{"formula": "Cu2InAlTeSe3", "sg": "P1", "xc": "HSE06 hybrid DFT", "ΔHf [eV/atom]": -0.63}
{"formula": "Al₃PO₇", "sg": "R3m, no. 160", "xc": "SevenNet-0 (machine-learned potential)", "ΔHf [eV/atom]": -2.83}
{"formula": "W₂Ru₃Ir₃", "sg": "P6̄m2, no. 187", "xc": "MS2", "ΔHf [eV/atom]": -0.30}
{"formula": "Hf3TiCN2", "sg": "I4mm", "xc": "SG4", "ΔHf [eV/atom]": -1.36}
{"formula": "Zr2Ni2AlSb", "sg": "I-42d", "xc": "DFT (PBEsol)", "ΔHf [eV/atom]": -0.73}
{"formula": "MgZn₄SeTe₄", "sg": "Imm2, no. 44", "xc": "r2SCAN meta-GGA", "ΔHf [eV/atom]": -0.72}
{"formula": "NbMo3Se8", "sg": "P-6m2", "xc": "rVV10", "ΔHf [eV/atom]": -0.64}
{"formula": "Ba₂SrAs₂", "sg": "P3̄m1, no. 164", "xc": "SOGGA", "ΔHf [eV/atom]": -1.02}
{"formula": "Ba₂FeLi", "sg": "R3m, no. 160", "xc": "r2SCAN meta-GGA", "ΔHf [eV/atom]": 0.43}
{"formula": "Ti₄C₃", "sg": "Cmmm, no. 65", "xc": "vdW-DF-cx", "remark": "doubtful: it includes the strain energy of another functional's geometry", "ΔHf [eV/atom]": -0.88}
{"formula": "ZrPdIn", "sg": "Cmcm, no. 63", "xc": "MACE-MPA-0 (machine-learned potential)", "ΔHf [eV/atom]": -0.54}
{"formula": "NaPrSe₂", "sg": "R3̄m, no. 166", "xc": "PET-OMat-S (machine-learned potential)", "ΔHf [eV/atom]": -1.68}
{"formula": "ZnAl₂SiO₆", "sg": "R3, no. 146", "xc": "MACE-MPA-0 (machine-learned potential)", "ΔHf [eV/atom]": -2.70}
{"formula": "Cd2InN", "sg": "P63/mmc", "xc": "DFT-LDA", "remark": "doubtful: it includes the strain energy of another functional's geometry", "ΔHf [eV/atom]": 0.36}
{"formula": "Sn₃CSi₂", "sg": "Imm2, no. 44", "xc": "HSE06 hybrid DFT", "ΔHf [eV/atom]": 0.51}
{"formula": "InGa3Al2N6", "sg": "Pmm2", "xc": "r2SCAN meta-GGA", "ΔHf [eV/atom]": -0.84}
{"formula": "CaSn₄Se₃S₂", "sg": "Cm, no. 8", "xc": "r²SCAN+SOC", "remark": "doubtful: it includes the strain energy of another functional's geometry", "ΔHf [eV/atom]": -0.78}
{"formula": "LaZr₂Zn", "sg": "P4/mmm, no. 123", "xc": "AM05", "ΔHf [eV/atom]": -0.04}
{"formula": "MoZr₃Nb₂N₆", "sg": "P6̄m2, no. 187", "xc": "HSE06 hybrid DFT", "ΔHf [eV/atom]": -1.28}
{"formula": "CaPb₂WO₆", "sg": "C2/m, no. 12", "xc": "r²SCAN+rVV10", "ΔHf [eV/atom]": -2.26}
{"formula": "SnPt₃S₈", "sg": "C2/m, no. 12", "xc": "r²SCAN+D3(BJ)-ATM", "ΔHf [eV/atom]": -0.55}
{"formula": "Sr2Ir2GaGe", "sg": "P4mm", "xc": "r2SCAN meta-GGA", "ΔHf [eV/atom]": -0.63}
{"formula": "Be₂Cd₂S₃Te", "sg": "R3m, no. 160", "xc": "DFT-LDA", "remark": "doubtful: it includes the strain energy of another functional's geometry", "ΔHf [eV/atom]": -0.61}
{"formula": "TiPtPd₂", "sg": "P4/mmm, no. 123", "xc": "PET-OMAD-S (machine-learned potential)", "ΔHf [eV/atom]": -0.76}